First-principles data

crystal & symmetry & case & method & remark & result & expt. \\
\hline
monoclinic NbCrTe$_5$ & P2$_1$/m, #11 & - & PBEsol & - & bulk modulus K 36 GPa & - \\
monoclinic Hf$_2$TeSH$_2$Br$_2$ & Pm, #6 & - & PET-OMat-S+D3(BJ) (machine-learned potential) & - & volume per atom 19.0 Å³/atom & - \\
tetragonal ordered AlP$_{0.25}$As$_{0.5}$Sb$_{0.25}$ & I-42m, #121 & - & r2SCAN & - & conduction-band effective mass 0.26 m_0 & - \\
triclinic Ga$_4$Al$_2$PBi$_3$Sb$_2$ & P1, #1 & - & PBEsol & - & ΔH$_f$ -0.02 eV atom⁻¹ & - \\
La2Mo2C3 & C2/m & (010) surface, 6.9 Å film & PBEsol & - & specific surface energy 1.79 J m⁻² & - \\
monoclinic RbInSeS & P2/m, #10 & - & PBEsol & - & reciprocal of the direction-averaged inverse hole effective mass 0.644 m_0; mixing energy relative to RbInS$_2$ and RbInSe$_2$ in the R-3m structure 13.47 meV per atom & - \\
tetragonal LuPt$_2$Si$_2$ & P4/nmm, #129 & scandium-on-lutetium substitution (ScLu), 1 of 8 replaced & r2SCAN+SOC & - & D(E) averaged from about 0.4 eV below to about 0.4 eV above E$_F$ 0.417 states/eV per atom & - \\
Ba3Sr3Sn2PbGe3 & C2 & - & r2SCAN & - & theoretical density 5.341 g/cm^3; average nearest-neighbor distance 3.141 Å; a-axis length 10.26 Å; b-axis length 12.22 Å; c 6.768 Å; conventional unit-cell parameter β 101.4 degrees & - \\
tetragonal Ag$_2$Cu$_2$TiS$_4$ & I-42m, #121 & phosphorus-on-sulfur substitution (PS), 1 of 16 replaced & r2SCAN & - & total magnetization of the cell 1 μ_B; largest local spin magnetic moment μ$_{spin}$ 0.149 μ_B & - \\
rhombohedral Ta$_3$MoS$_7$Se & R3m, #160 & neutral tantalum-site vacancy (VTa) (site 3 of 3), relative to the pure elements, supercell of 36 atoms & rev-vdW-DF2 & doubtful: it includes the strain energy of another functional's geometry & energy of formation 5.70 eV & - \\
hexagonal Sc$_3$IrGa$_5$ & P-62m, #189 & - & PBEsol & - & shear modulus (VRH average) 69.29 GPa; Hill Young's modulus E$_H$ 172.2 GPa; elastic tensor component C$_{11}$ 187.0 GPa; elastic tensor component C$_{12}$ 58.93 GPa; elastic tensor component C$_{13}$ 80.03 GPa; elastic tensor component C$_{33}$ 193.2 GPa & - \\
tetragonal Ni$_5$InP & P4/mmm, #123 & - & PBEsol+DMFT & - & largest lasting magnetic moment of any d shell in the paramagnetic regime 0.048 μ_B; largest equal-time local magnetic moment of any d shell 0.985 μ_B & - \\
La$_2$AuCu & - & (110)-cut slab, roughly 8 angstroms thick, using the ordered phase's crystallographic axes & HSE06 & - & calculated band-gap energy 0.00 eV & - \\
AgCuIn2Te3S & Cm & - & N12 & - & mixing energy relative to AgCuIn$_2$S$_4$ and AgCuIn$_2$Te$_4$ in the I-42m structure 19.96 meV per atom & - \\
Hf$_2$SiAsTe$_2$ & - & neutral hafnium antisite on the tellurium site (HfTe) in a sheet, periodic cell with 54 atoms & r2SCAN & - & thickness d from the bottommost to the topmost atom 6.980 Å; mean outward displacement of first-shell atoms from the defect site 0.011 Å; max. displacement of host atoms 0.170 Å & - \\
orthorhombic SrAg$_2$InGa & Imm2, #44 & neutral gallium self-interstitial (Ga$_\text{i}$), periodic cell with 25 atoms & HSEsol & - & D(E) averaged from about 0.4 eV below to about 0.4 eV above E$_F$ 0.343 states/eV per atom & - \\
trigonal CoPt$_2$Ni$_3$(11-20) surface & P3m1, #156 & 3.9 Å slab & EAM (force field) & - & specific surface energy 2.50 J m⁻² & - \\
orthorhombic SrAg$_2$GeS$_4$ & I222, #23 & - & mBEEF & - & conduction-band effective mass 0.27 m_0 & - \\
rhombohedral triiron tetraselenide & R-3, #148 & sulfur-on-selenium substitution (SSe) (4-fold site), 1 of 16 replaced & N12 & - & total magnetization of the cell 16.07 μ_B; largest local spin magnetic moment μ$_{spin}$ 1.400 μ_B & - \\
tetragonal W$_2$IrRh(100) surface & I4/mmm, #139 & 7.7 Å slab & BLYP & - & D(E) averaged from about 0.2 eV below to about 0.2 eV above E$_F$ 0.985 states/eV per atom & - \\
monoclinic ordered SrS$_{0.25}$Se$_{0.75}$ & P2/c, #13 & - & PET-OMat-S (machine-learned potential) & - & ΔH$_f$ -2.08 eV atom⁻¹ & - \\
hexagonal HfZr$_2$(10-10) surface & P6/mmm, #191 & 17.1 Å slab & rMS-RPBEl & - & work function φ 3.07 eV & - \\
monoclinic Au$_4$Ag$_3$Cd$_2$ & C2/m, #12 & - & HSE06 & doubtful & D(E) averaged from about 0.4 eV below to about 0.4 eV above E$_F$ 0.214 states/eV per atom & - \\
triclinic MgAuSe$_2$O$_6$ & P-1, #2 & - & HISS & - & D(E) averaged from about 0.4 eV below to about 0.4 eV above E$_F$ 0.177 states/eV per atom & - \\
triclinic ordered In$_{0.5}$Ga$_{0.5}$As$_{0.375}$Sb$_{0.625}$ & P1, #1 & neutral gallium-site vacancy (VGa) (site 2 of 4), periodic cell with 32 atoms & HSE06 & - & calculated widest gap in the density of states around E$_F$ 0.304 eV; calculated energy of the lowest unoccupied state relative to the highest occupied state 0.000 eV & - \\
Rh3Pt5 & C2 & neutral Rh-on-Pt antisite (next to 4 Pt and 8 Rh), 32-atom cell, Pt-rich & r2SCAN+SOC & doubtful: it includes the strain energy of another functional's geometry & energy of formation 0.07 eV & - \\
triclinic ordered In$_{0.25}$Ga$_{0.75}$P$_{0.25}$Sb$_{0.75}$(010) surface & P1, #1 & 6.4 Å slab & PBEsol & - & specific surface energy 0.53 J m⁻² & - \\
tetragonal Ba$_5$Sr$_4$Mg & P4/mmm, #123 & - & BEEF-vdW & - & calculated band-gap energy 0.00 eV & - \\
hexagonal InBiO$_2$(10-10) surface & P6$_3$/mmc, #194 & 8.7 Å slab & r2SCAN+D3(BJ) & doubtful & work function φ 4.21 eV & - \\
orthorhombic ordered In$_{0.8}$Ga$_{0.2}$N & Imm2, #44 & - & PET-OMAD-S+D3(BJ) (machine-learned potential) & - & elastic-constant Debye temperature T$_D$ 390.4 K & - \\
tetragonal silicon & P4$_3$2$_1$2, #96 & - & HSE06 & - & photon energy at which the absorption coefficient reaches 10 μm⁻¹ 2.396 eV; optical reflectivity at a wavelength of 589 nm 46.26 %; n(589 nm) 5.253; optical extinction coefficient at a wavelength of 589 nm 0.064; n(193 nm) 1.108; optical extinction coefficient at a wavelength of 193 nm 3.034 & Si (diamond, Fd-3m): refractive index 3.4 (300 K) \\
rhombohedral AuCu$_2$Sn$_4$(10-11) surface & R-3m, #166 & 11.2 Å slab & r2SCAN & - & specific surface energy 0.61 J m⁻² & - \\